At the GGA-PBEsol level, a (010)-oriented LiFeAl₂O₆ surface (C2/m) (16.8 Å film) (remark: not the ground state) shows a computed electronic band gap of 0.5 eV. According to r2SCAN+D3(BJ), ZrTiSi4 (Pmma) has a computed electronic band gap of 0.0 eV. According to HSE, a film, in (010) orientation, of YPd₆Zn₅ (about 12 Å thick ({110} on the underlying tetragonal axes), with Li for the outermost Pd) has a computed electronic band gap of 0.0 eV. At the HSE level, titanium monosilicide (Cmmm) shows a computed electronic band gap of 0.0 eV. Experimentally, TiSi (Pnma) has a band gap of 0 eV (metallic, no gap).